Simulation summary

[r²SCAN with a full core hole] amorphous InGaZnO4, O atom (neighbours Ga at 1.92 Å (which has 4 O), Zn at 1.97 Å (4 O), In at 2.13 Å (5 O), Zn at 2.25 Å (5 O); 2.48 Å from the defect) at an O vacancy (charge 0; the missing O was bonded to 3 In and 1 Ga; nearest metals Ga at 1.8 Å, In at 2.0 Å, In at 2.3 Å, In at 2.6 Å and Ga at 3.6 Å) (remark: such values missed their lab check; a learned potential made the glass; it may ionize in a larger cell): shift of the onset of the O K-edge absorption (relative to the same atom without the defect) = -0.66 eV, shift of the centroid of the O K-edge absorption (relative to the same atom without the defect) = -0.21 eV